DFT results

Calculations on the gas-phase reaction GaMe2(OH) → GaMe2 + OH with r²SCAN-D4//PBE0-D3(BJ) (remark: not checked against measurements) yield a bond dissociation enthalpy (BDE) at 298 K of 443.2 kJ/mol.